Calculated properties

## Al3PAs2 (I4/mmm, No. 139)
MACE-MPA-0 (machine-learned potential) results
formation energy: -0.25 eV per atom

## In2S2Se (Cc)
DFT (r2SCAN) results
lowest optical phonon at the zone centre (negative if imaginary): 39.96 cm⁻¹
mean electronic relative permittivity: 5.659
long-wavelength refractive index (mean over directions): 2.379